Relaxed structures from a DFT study of Ba on Hf's site next to S on O's site in HfO2 (P21/c)

They can include metastable forms and reference structures, such as a clean host or a free molecule. Learned potentials proposed many of the starting structures, and made any amorphous part.

A periodic cell (BaHf47O95S, charge +2), relaxed in r2SCAN:
144
Lattice="-4.2421 10.3633 -5.2226 4.2421 10.3633 5.2226 11.0983 -5.1817 -5.2226" pbc="T T T"
O 6.125 6.362 -7.794
O 6.584 3.802 -7.689
O 6.512 9.247 -7.7
O 8.49 1.687 -7.046
O 8.78 6.711 -7.002
O 3.334 6.917 -7.004
Hf 5.022 2.78 -6.757
Hf 5.104 7.964 -6.776
Hf 0.019 8 -6.732
Hf 7.265 0.206 -6.325
Hf 2.189 5.393 -6.319
Hf 2.249 10.571 -6.339
Hf 7.274 10.595 -6.329
Hf 7.108 5.294 -6.229
O 9.021 9.367 -6.222
O 8.873 -0.938 -6.019
O 3.891 4.293 -6
O -1.132 9.527 -6.005
O 3.935 9.508 -6.032
O 8.944 4.192 -5.941
O 10.873 -3.887 -5.391
O 10.835 11.678 -5.359
O 5.703 1.347 -5.336
O 10.901 1.4 -5.345
O 0.617 6.503 -5.323
O 5.669 6.519 -5.26
O 10.91 6.495 -5.262
O 0.64 11.68 -5.324
O 5.736 11.691 -5.342
O 6.171 3.847 -5.075
O 1.224 8.971 -5.127
O 6.248 9.014 -5.119
O 8.047 6.073 -4.468
O 8.011 0.913 -4.431
O 2.905 6.004 -4.386
O 2.926 11.213 -4.394
O 8.058 11.193 -4.443
Hf -0.229 10.075 -4.162
O -2.127 11.037 -4.238
Hf 9.669 -0.202 -4.14
Hf 4.618 4.967 -4.085
Hf 9.756 4.952 -4.108
Hf 4.674 10.137 -4.148
Hf 9.762 10.145 -4.139
Hf 9.807 15.393 -4.099
Hf 6.855 2.388 -3.683
Hf 11.98 2.385 -3.699
Hf 1.789 7.509 -3.684
Hf 6.872 7.557 -3.711
Hf 1.806 12.747 -3.725
Hf 6.879 12.737 -3.72
Hf 11.965 12.701 -3.702
Hf 12.019 7.525 -3.625
O -1.552 8.465 -3.528
O 8.609 8.627 -3.462
O 8.549 -1.727 -3.42
O 8.554 3.504 -3.375
O 3.498 8.614 -3.428
O 3.469 13.849 -3.414
O 8.568 13.829 -3.444
O 3.441 3.478 -3.33
O 10.393 1.324 -2.752
O 5.296 1.275 -2.715
O 0.201 6.414 -2.717
O 5.304 6.436 -2.696
O 10.402 6.417 -2.697
S -2.144 10.528 -2.669
O 5.271 11.626 -2.735
O 10.381 11.562 -2.743
O 0.242 11.709 -2.732
O 5.278 16.807 -2.719
O 0.423 14.334 -2.616
O 5.807 -1.235 -2.507
O 0.702 3.918 -2.525
O 5.779 3.93 -2.486
O 10.927 3.919 -2.512
O 0.734 9.092 -2.5
O 5.806 9.119 -2.514
O 10.893 9.083 -2.518
O 5.795 14.291 -2.513
O 7.618 1.736 -1.796
O 12.717 1.732 -1.793
O 2.541 6.876 -1.754
O 7.627 6.911 -1.819
O 12.722 6.883 -1.787
O 7.582 12.063 -1.841
O 2.463 12.151 -1.772
O 2.521 17.315 -1.777
O 2.477 1.717 -1.701
Hf 4.246 8.018 -1.561
Hf -0.907 2.8 -1.504
Hf 4.226 2.784 -1.509
Hf 9.352 2.809 -1.528
Hf -0.894 7.95 -1.53
Hf 9.339 7.991 -1.524
Hf 4.237 13.165 -1.524
Hf -0.661 13.157 -1.324
Hf 1.285 0.176 -1.101
Hf 1.283 5.393 -1.118
Hf 6.502 5.391 -1.118
Hf 11.552 5.381 -1.062
Hf 1.377 10.557 -1.064
Hf 6.429 10.579 -1.088
Hf 1.361 15.821 -1.096
O 8.177 4.326 -0.805
O 13.287 4.325 -0.814
O 3.082 9.52 -0.835
O 8.145 9.496 -0.815
O 3.03 14.687 -0.842
O 2.958 4.175 -0.598
O 0.03 4.055 -0.087
O 4.894 6.55 -0.134
O 9.973 6.518 -0.101
O 4.86 11.688 -0.115
O 10.466 3.843 0.103
O 5.375 3.869 0.09
O 5.374 9.026 0.108
O 10.439 9.032 0.109
O 0.237 9.063 0.104
O 0.299 14.214 0.131
O 5.339 14.188 0.101
O 0.268 19.386 0.142
O 12.294 6.048 0.824
O 7.158 6.051 0.818
O 2.089 11.201 0.832
O 7.178 11.25 0.817
O 2.031 16.361 0.79
O 2.026 5.869 0.939
Hf 3.954 5.209 0.979
Hf 8.91 4.979 1.095
Hf 3.807 10.148 1.093
Hf 8.908 10.174 1.078
Hf 3.783 15.313 1.072
Ba 1.445 2.998 1.398
Hf 6.075 7.623 1.536
Hf 11.099 7.556 1.52
Hf 5.983 12.736 1.54
O 2.647 8.584 1.762
O 7.751 8.668 1.822
O 2.623 13.804 1.809
O 4.492 6.514 2.493
O 4.445 11.615 2.484
O 4.929 9.128 2.733
Hf 3.322 8.001 3.711

A periodic cell (BaHf47O95S), relaxed in r2SCAN:
144
Lattice="-4.2421 10.3633 -5.2226 4.2421 10.3633 5.2226 11.0983 -5.1817 -5.2226" pbc="T T T"
Hf 7.694 7.656 -8.998
O 6.118 6.592 -8.127
O 6.442 3.718 -7.95
O 6.623 9.221 -7.784
O 8.424 1.84 -6.952
O 3.357 6.92 -7.02
Hf 4.999 2.779 -6.754
Hf -0.007 8.006 -6.747
Hf 5.096 7.975 -6.744
Ba 7.431 5.232 -6.436
Hf 7.294 0.216 -6.313
Hf 2.182 5.398 -6.318
Hf 2.189 10.564 -6.317
Hf 7.153 10.696 -6.328
O 9.049 -0.83 -6.068
O 3.884 4.331 -6.052
S 8.273 7.806 -6.135
O 8.873 9.372 -6.118
O 3.911 9.504 -6.054
O 9.572 4.444 -6.003
O -1.188 9.526 -6.007
O 10.877 -3.833 -5.391
O 5.705 1.272 -5.358
O 10.856 1.307 -5.325
O 0.6 6.523 -5.342
O 10.977 6.538 -5.286
O 0.615 11.686 -5.323
O 10.827 11.684 -5.322
O 5.667 11.751 -5.335
O 5.577 6.629 -5.209
O 6.043 3.694 -5.059
O 1.115 9.018 -5.124
O 6.207 9.136 -5.112
O 8.044 11.244 -4.455
O 7.993 0.832 -4.392
O 2.874 5.996 -4.391
O 2.91 11.17 -4.396
O -2.227 11.228 -4.261
Hf 9.725 15.325 -4.176
Hf 9.723 -0.186 -4.147
Hf 4.653 4.981 -4.136
Hf 9.801 4.963 -4.05
Hf -0.468 10.133 -4.127
Hf 4.643 10.112 -4.117
Hf 9.768 10.175 -4.084
O 8.054 5.903 -3.996
Hf 1.826 12.719 -3.751
Hf 6.831 2.362 -3.697
Hf 12.03 2.351 -3.686
Hf 1.769 7.549 -3.713
Hf 6.884 7.524 -3.701
Hf 12.021 7.551 -3.675
Hf 11.965 12.743 -3.703
Hf 6.819 12.75 -3.708
O 8.626 3.363 -3.495
O 3.528 13.758 -3.484
O 8.56 -1.701 -3.441
O 3.466 3.46 -3.396
O -1.66 8.643 -3.396
O 3.491 8.596 -3.431
O 8.597 8.67 -3.414
O 8.427 13.89 -3.43
O -1.559 13.751 -3.347
O 5.277 1.25 -2.721
O 10.373 1.313 -2.717
O 0.205 6.425 -2.731
O 5.285 6.42 -2.669
O 10.455 6.464 -2.684
O 0.208 11.601 -2.712
O 5.256 11.597 -2.718
O 10.393 11.55 -2.709
O 5.286 16.809 -2.72
O 5.79 -1.248 -2.511
O 0.691 3.932 -2.504
O 5.794 3.928 -2.485
O 10.912 3.932 -2.488
O 0.71 9.091 -2.535
O 5.79 9.093 -2.507
O 10.93 9.099 -2.517
O 0.811 14.348 -2.538
O 5.754 14.291 -2.497
O 2.493 1.735 -1.76
O 12.746 1.688 -1.775
O 7.563 1.764 -1.755
O 2.494 6.92 -1.776
O 12.749 6.913 -1.794
O 2.44 12.136 -1.772
O 7.558 12.067 -1.824
O 2.488 17.333 -1.762
O 7.533 7.029 -1.68
Hf -0.499 13.13 -1.564
Hf -0.884 2.813 -1.548
Hf 4.231 2.804 -1.521
Hf 9.282 2.845 -1.543
Hf -0.824 7.949 -1.517
Hf 4.246 7.962 -1.521
Hf 9.315 7.996 -1.513
Hf 4.21 13.149 -1.519
Hf 1.32 0.216 -1.085
Hf 1.346 5.397 -1.094
Hf 6.43 5.416 -1.094
Hf 11.532 5.411 -1.081
Hf 6.413 10.553 -1.091
Hf 1.372 15.817 -1.069
Hf 1.359 10.487 -1.041
O 8.17 4.389 -0.86
O 3.043 4.3 -0.782
O 13.266 4.316 -0.83
O 3.131 9.538 -0.842
O 8.169 9.536 -0.822
O 3.067 14.71 -0.84
O 4.842 6.504 -0.079
O 9.95 6.521 -0.104
O 4.868 11.693 -0.113
O 5.365 3.832 0.103
O 0.242 3.851 0.084
O 10.443 3.866 0.095
O 5.387 9.005 0.112
O 10.469 9.015 0.09
O 5.351 14.194 0.107
O 0.221 14.251 0.08
O 0.265 19.392 0.063
O 0.527 8.947 0.156
O 2.061 5.991 0.835
O 12.264 6.063 0.79
O 7.165 11.22 0.82
O 2.06 16.386 0.845
O 7.14 6 0.865
O 2.111 11.2 0.855
Hf 3.802 4.956 1.091
Hf 8.897 4.984 1.088
Hf 3.819 10.144 1.098
Hf 8.893 10.152 1.072
Hf 3.813 15.328 1.079
Hf 6.006 7.555 1.526
Hf 11.11 7.57 1.523
Hf 6.014 12.74 1.529
O 2.679 8.589 1.806
O 7.733 8.622 1.79
O 2.638 13.809 1.768
O 4.435 6.435 2.526
O 4.448 11.622 2.491
O 4.955 9.123 2.722
Hf 3.369 7.989 3.697

A periodic cell (BaHf47O95S, charge -2), relaxed in r2SCAN:
144
Lattice="-4.2421 10.3633 -5.2226 4.2421 10.3633 5.2226 11.0983 -5.1817 -5.2226" pbc="T T T"
Hf 7.763 7.595 -8.915
O 6.047 6.55 -8.112
O 6.451 3.703 -7.959
O 6.647 9.134 -7.734
O 8.432 1.793 -6.967
O 3.323 6.946 -7.009
O 8.476 7.255 -7.023
Hf 5.016 2.765 -6.758
Hf -0.021 7.985 -6.756
Hf 5.092 7.971 -6.759
Ba 7.419 5.233 -6.397
Hf 7.286 0.181 -6.326
Hf 2.193 5.396 -6.314
Hf 2.167 10.572 -6.317
Hf 7.32 10.579 -6.301
O 9.053 -0.845 -6.063
O 3.923 4.376 -6.074
O 3.905 9.524 -6.055
O 9.103 9.609 -6.066
O 9.558 4.354 -5.97
O -1.169 9.519 -6.041
O 10.872 -3.853 -5.379
O 5.729 1.24 -5.36
O 10.859 1.303 -5.319
O 0.606 6.526 -5.344
O 10.875 6.533 -5.282
O 0.599 11.697 -5.327
O 5.71 11.707 -5.335
O 10.857 11.708 -5.309
O 5.548 6.69 -5.191
O 1.12 9.021 -5.121
O 6.229 9.117 -5.119
O 5.993 3.615 -5.044
O 7.992 0.777 -4.392
O 2.879 5.991 -4.375
O 2.878 11.204 -4.394
O 8.016 11.21 -4.364
O -2.209 11.185 -4.348
Hf 4.6 10.183 -4.151
Hf 9.739 15.328 -4.161
Hf 9.759 -0.222 -4.128
Hf 10.047 4.833 -4.065
Hf 4.681 4.982 -4.124
Hf -0.465 10.135 -4.121
Hf 9.745 10.118 -4.125
Hf 6.891 2.341 -3.699
Hf 12.069 2.305 -3.665
Hf 1.775 7.552 -3.712
Hf 11.996 7.57 -3.681
Hf 1.735 12.747 -3.699
Hf 6.821 12.748 -3.71
Hf 11.954 12.723 -3.71
S 7.785 5.602 -3.581
Hf 6.67 7.724 -3.629
O 8.808 3.175 -3.523
O 8.551 8.574 -3.455
O -1.532 13.804 -3.523
O 3.49 13.759 -3.454
O 8.551 -1.711 -3.444
O 3.461 3.457 -3.427
O -1.651 8.622 -3.41
O 3.492 8.613 -3.441
O 8.436 13.874 -3.438
O 5.299 1.248 -2.729
O 10.463 1.219 -2.693
O 0.214 6.4 -2.74
O 10.489 6.414 -2.684
O 10.395 11.536 -2.716
O 0.173 11.609 -2.707
O 5.247 11.627 -2.721
O 5.281 16.798 -2.729
O 5.182 6.467 -2.638
O 5.782 -1.248 -2.512
O 0.695 3.917 -2.497
O 5.749 3.899 -2.469
O 10.996 3.882 -2.454
O 0.703 9.091 -2.526
O 10.882 9.065 -2.507
O 5.715 9.175 -2.484
O 0.73 14.312 -2.507
O 5.749 14.299 -2.499
O 2.486 1.747 -1.774
O 7.581 1.752 -1.754
O 12.746 6.927 -1.769
O 2.462 12.111 -1.774
O 7.518 12.134 -1.772
O 2.487 17.304 -1.778
O 12.756 1.752 -1.743
O 2.444 6.965 -1.748
Hf -0.876 2.8 -1.519
Hf 4.223 2.821 -1.521
Hf 9.337 2.775 -1.534
O 7.368 7.248 -1.451
Hf -0.834 7.909 -1.54
Hf 4.188 7.981 -1.476
Hf 9.251 7.972 -1.509
Hf -0.865 13.2 -1.539
Hf 4.204 13.16 -1.526
Hf 1.327 0.215 -1.089
Hf 1.341 5.375 -1.085
Hf 6.482 5.427 -1.143
Hf 11.55 5.414 -1.067
Hf 1.31 10.56 -1.079
Hf 6.412 10.59 -1.063
Hf 1.329 15.77 -1.072
O 3.083 4.363 -0.851
O 8.207 9.628 -0.872
O 8.18 4.323 -0.842
O 13.293 4.34 -0.835
O 3.087 9.572 -0.839
O 3.06 14.704 -0.838
O 4.849 6.53 -0.077
O 9.921 6.5 -0.119
O 4.86 11.712 -0.101
O 5.379 3.844 0.1
O 10.453 3.846 0.098
O 0.25 3.851 0.108
O 5.36 9.036 0.118
O 10.444 8.981 0.086
O 0.262 14.226 0.124
O 5.354 14.203 0.104
O 0.281 19.395 0.063
O 0.562 8.949 0.189
O 2.084 5.989 0.829
O 12.239 6.044 0.808
O 2.062 11.211 0.849
O 7.155 11.204 0.845
O 2.069 16.375 0.839
O 7.124 5.949 0.874
Hf 3.852 4.977 1.079
Hf 8.879 4.953 1.088
Hf 3.791 10.154 1.096
Hf 8.905 10.158 1.067
Hf 3.799 15.318 1.076
Hf 6.018 7.547 1.503
Hf 11.092 7.559 1.522
Hf 6.007 12.75 1.535
O 7.752 8.595 1.747
O 2.703 8.581 1.8
O 2.642 13.799 1.782
O 4.444 6.439 2.527
O 4.433 11.618 2.493
O 4.972 9.12 2.711
Hf 3.396 7.997 3.707
